Calculated properties

compound; system; method; remark; result
wz-GaN:Ca,Si with 16.7% Ca and 16.7% Si as percentages of all cation sites; uniform switching path through layered-hexagonal, (0001) film, ε_biax = -2%, one quasirandom Ga32Ca8Si8N48 cell; HSE06 on r2SCAN+rVV10 geometries; -; calculated band gap (at the transition state) 1.84 eV
BaZrO3 perovskite with 1 Zn on Zr sites and 1 oxygen vacancy per 8 f.u.; lowest-energy configuration found, relaxed to zero stress, space group Cm; PBEsol; not checked against measurements; calculated band gap 2.33 eV
o-HfO2 (Pca2₁, polar) with 3.12% of O sites vacant and uncompensated; in-plane lattice fixed to that of the (111)-oriented polar phase under +2% biaxial strain, own lowest-energy orientation, Hf32O62 supercell; LDA; not checked against measurements; calculated band gap (counting any defect levels) 1.17 eV
rutile TiO2 with 1 Zn for Ti and 1 W for Ti in 16 formula units; lowest arrangement found, stress-free, space group Fmm2; HSE06 on r2SCAN+rVV10 geometries; not checked against measurements; calculated band gap 3.46 eV
polar orthorhombic (Pca21) Hf0.5Zr0.5O2 with Sn on 6.25% of the cation sites; Hf15Zr15Sn2O64 SQS (one configuration), (001) film strained biaxially by -2%, collective polarization reversal, o-t-o path; HSE06 on r2SCAN+rVV10 geometries; -; calculated band gap (at the transition state) 5.71 eV
Ti:HfO2 in the non-polar Pbcn phase, 6.25% Ti on cation sites; film constrained in plane to the (001) net of the polar phase, biaxially strained by +2%, own lowest-energy orientation, alloy modeled by one Hf30Ti2O64 SQS; HSE06 on r2SCAN+rVV10 geometries; not checked against measurements; calculated band gap (counting any defect levels) 4.74 eV
perovskite BaZrO3 with 1 Y for Zr and 1 F for O in 8 formula units; lowest arrangement found, stress-free, space group Cm; HSE06 on r2SCAN+rVV10 geometries; not checked against measurements; calculated band gap 4.73 eV
wz-Al0.75Sc0.25N:Mg,Si with 2.08% Mg and 2.08% Si as percentages of all cation sites; unstressed, one Al34Sc12SiMgN48 SQS, +P to −P along the lowest unconstrained path located, 48 f.u. switched; HSE06 on r2SCAN+rVV10 geometries; -; calculated band gap (at the transition state) 4.23 eV
polar orthorhombic Hf0.25Zr0.75O2 (space group 29) with cation-site Gd at 6.25% and compensating O vacancies on 1.56% of the O sublattice; fully relaxed, single Zr23Hf7Gd2O63 SQS; HSE06; "not checked against measurements; 4f levels left out"; calculated band gap (counting any defect levels) 4.95 eV
anatase TiO2 co-doped with 4 Zn and 8 Ta on Ti sites per 12 formula units; space group P-1, lowest-energy configuration sampled, fully relaxed at zero pressure; HSE06 on r2SCAN+rVV10 geometries; not checked against measurements; calculated band gap 4.41 eV
Ga-substituted rutile TiO2 with interstitial lithium (16-f.u. supercell, 1 Ga_Ti, 1 Li_i); lowest-energy configuration found, relaxed to zero stress, space group Cm; HSE06 on r2SCAN+rVV10 geometries; "not checked against measurements; the rutile cell can't hold a distortion that may lower it"; calculated band gap 3.52 eV
bilayer of GaSe-type GaInS2 (S-In-Ga-S from the bottom) on SnS2 in AbC AccA stacking; stacking listed bottom to top, anions in uppercase, layers strained to a common in-plane lattice constant; rev-vdW-DF2 with spin-orbit coupling; not checked against measurements; calculated band gap 1.16 eV
layered hexagonal GaN co-doped with 4.17 cat% Be and 4.17 cat% Hf, held flat; fully relaxed, single Ga44Be2Hf2N48 SQS; HSE06 on r2SCAN+rVV10 geometries; this method missed its lab check; calculated band gap (counting any defect levels) 2.71 eV
polar orthorhombic ZrO2 (space group 29) with cation-site Lu at 6.25% and compensating O vacancies on 1.56% of the O sublattice; (111) epitaxial film, +2% biaxial strain, alloy modeled by one Zr30Lu2O63 SQS, polarization reversal of 32 formula units along the lowest path found without constraints; HSE06 on r2SCAN+rVV10 geometries; -; calculated band gap (at the transition state) 5.24 eV
antipolar Pbca-Hf0.5Zr0.5O2 with 3.12% of the host cations replaced by strontium and 1.56% of the oxygen sites left vacant to compensate; film constrained in plane to the (111) net of the polar phase, biaxially strained by 0%, own lowest-energy orientation, alloy modeled by one Zr16Hf15SrO63 SQS; r2SCAN+rVV10; not checked against measurements; calculated band gap (counting any defect levels) 4.45 eV
layered hexagonal AlN co-doped with 16.7 cat% Ca and 16.7 cat% Zr, held flat; pinned to the wurtzite polymorph's (0001) surface mesh, biaxial in-plane strain of +1%, cation disorder from a single Al32Ca8Zr8N48 SQS; HSE06 on r2SCAN+rVV10 geometries; this method missed its lab check; calculated band gap (counting any defect levels) 1.64 eV
polar orthorhombic (Pca21) ZrO2 with La on 6.25% of the cation sites and compensating vacancies on 1.56% of the O sites; clamped to the polar phase's (001) plane at 0% biaxial strain, in its own lowest orientation, one quasi-random Zr30La2O63 cell; r2SCAN+rVV10; not checked against measurements; calculated band gap (counting any defect levels) 3.84 eV
polar orthorhombic HfO2 (space group 29) with cation-site Gd at 6.25% and compensating O vacancies on 1.56% of the O sublattice; film constrained in plane to the (001) net of the polar phase, biaxially strained by +2%, own lowest-energy orientation, alloy modeled by one Hf30Gd2O63 SQS; LDA; "not checked against measurements; 4f levels left out"; calculated band gap (counting any defect levels) 3.42 eV
Y-doped layered hexagonal ZnO with charge-compensating cation vacancies (Y on 4.17%, vacancies on 2.08% of cation sites), layers held flat; fully relaxed, single Zn45Y2O48 SQS; r2SCAN+rVV10; the same calculation in HSE06 missed its lab check; calculated band gap (counting any defect levels) 1.46 eV
polar Pca2₁ HfO2 with cation-site fractions of 3.12% Si and 3.12% Sn; fully relaxed, single Hf30SiSnO64 SQS; HSE06 on r2SCAN+rVV10 geometries; not checked against measurements; calculated band gap (counting any defect levels) 5.60 eV
sphalerite-structure ZnO:(Na,B) with 16.7 at.% Na and 16.7 at.% B relative to all cations; fully relaxed, single Zn32Na8B8O48 SQS; HSE06 on r2SCAN+rVV10 geometries; this method missed its lab check; calculated band gap (counting any defect levels) 2.57 eV
polar Pca2₁ HfO2 with cation-site fractions of 12.5% Y and 6.25% Mo; fully relaxed, single Hf26Y4Mo2O64 SQS; HSE06; not checked against measurements; calculated band gap (counting any defect levels) 3.29 eV
polar orthorhombic HfO2 (space group 29) with cation-site In at 6.25% and compensating O vacancies on 1.56% of the O sublattice; (001) epitaxial film, biaxial strain of 0%, alloy modelled by one Hf30In2O63 SQS, spatially uniform switching by oxygen transit through the metal planes, via Pbcm; HSE06 on r2SCAN+rVV10 geometries; -; calculated band gap (at the transition state) 5.00 eV
layered hexagonal AlN co-doped with 8.33 cat% B and 8.33 cat% La, held flat; fully relaxed, single Al40B4La4N48 SQS; r2SCAN; the same calculation in HSE06 missed its lab check; calculated band gap (counting any defect levels) 2.59 eV
polar orthorhombic HfO2 (space group 29) with cation-site Gd at 12.5% and compensating O vacancies on 3.12% of the O sublattice; (111) epitaxial film, biaxial strain of +2%, alloy modelled by one Hf28Gd4O62 SQS, spatially uniform switching by oxygen transit through the metal planes, via Pbcm; HSE06 on r2SCAN+rVV10 geometries; 4f levels left out; calculated band gap (at the transition state) 4.99 eV
layered hexagonal (held flat) GaN with In on 8.33% of the cation sites; clamped to the wurtzite phase's (0001) plane at -1% biaxial strain, one quasi-random Ga44In4N48 cell; HSE06 on r2SCAN+rVV10 geometries; this method missed its lab check; calculated band gap (counting any defect levels) 3.19 eV
perovskite SrZrO3 with 1 Ga for Zr and 1 interstitial H in 8 formula units; lowest arrangement found, stress-free, space group P1; HSE06 on r2SCAN+rVV10 geometries; not checked against measurements; calculated band gap 5.31 eV
layered hexagonal AlN co-doped with 16.7 cat% Ca and 16.7 cat% Ti, held flat; pinned to the wurtzite polymorph's (0001) surface mesh, biaxial in-plane strain of -1%, cation disorder from a single Al32Ca8Ti8N48 SQS; PBEsol; the same calculation in HSE06 missed its lab check; calculated band gap (counting any defect levels) 0.57 eV
layered hexagonal GaN co-doped with 6.25 cat% Mg and 2.08 cat% Mo, held flat; fully relaxed, single Ga44Mg3MoN48 SQS; HSE06 on r2SCAN+rVV10 geometries; this method missed its lab check; calculated band gap (counting any defect levels) 1.90 eV
polar orthorhombic ZrO2 (space group 29) with cation-site Al at 12.5% and compensating O vacancies on 3.12% of the O sublattice; film orientation (111), +2% biaxial strain, Zr28Al4O62 simulation cell, one quasi-random structure; HSE06 on r2SCAN+rVV10 geometries; "not checked against measurements; the polar phase is strongly distorted"; calculated band gap (counting any defect levels) 5.39 eV
aluminum and molybdenum co-doped HfO2, antipolar orthorhombic phase (Pbca), at 6.25% and 3.12% of cation sites, respectively; fully relaxed, single Hf29Al2MoO64 SQS; LDA; not checked against measurements; calculated band gap (counting any defect levels) 2.00 eV
polar orthorhombic HfO2 (space group 29) with cation-site Sc at 6.25% and compensating O vacancies on 1.56% of the O sublattice; film constrained in plane to the (111) net of the polar phase, biaxially strained by -1%, own lowest-energy orientation, alloy modeled by one Hf30Sc2O63 SQS; HSE06 on r2SCAN+rVV10 geometries; not checked against measurements; calculated band gap (counting any defect levels) 5.05 eV